DFT results

O vacancy with added NH near the interface of amorphous HfO2 on amorphous SiO2, 0.3 Å into the amorphous HfO2 from interface 1 by HISS (remark: one site in one model; a metastable level in HSE06; the same calculation in HSE06 missed its lab check) -> Et − Ev (+2/+1), a-HfO2 1.63 eV, Et − Ev (+1/0), a-HfO2 1.50 eV
ZnO (P63mc), Hg on Zn's site at the threading mixed (a+c) dislocation, Burgers vector 1/3⟨11-23⟩, line along [0001], glide plane (1-100), lowest core structure found, one defect per 10.4 Å of line by DFT-r2SCAN -> nearest-neighbour distance of Hg in the bulk, charge state 0 2.23 Å, Lowdin charge of Hg, bulk defect in charge state 0 1.27 e, relaxation volume Ω_rel in the bulk for charge state 0 9.3 Å^3
transition state of the gas-phase ligand exchange Rh(EtCp)(cod) + AlH3 → RhH(cod) + AlH2(EtCp), singlet path, step 1 of 2; cod: 1,5-cyclooctadiene by ωB97X-D3(BJ) -> r_Rh–C (bond cleaved in the reaction) 2.20 Å, Rh–C Mayer BO (bond cleaved in the reaction) 1.43, r_Al–H (bond cleaved in the reaction) 1.60 Å, Al–H Mayer BO (bond cleaved in the reaction) 0.77, d(Rh–H) for the bond formed by the reaction 2.25 Å, Rh-H MBO (bond formed on reaction) 0.18
amorphous Ga-Zn oxide (Ga:Zn = 2:1), Ga atom (bonded to 5 O; 3.43 Å from the defect) at interstitial H (charge +1; as a hydroxyl; nearest metals Ga at 2.2 Å, Ga at 2.4 Å, Ga at 2.6 Å, Ga at 3.1 Å and Zn at 3.3 Å) by LAK on r²SCAN geometries (remark: such values missed their lab check; a learned potential made the glass) -> C_Q(⁷¹Ga) -8.5 MHz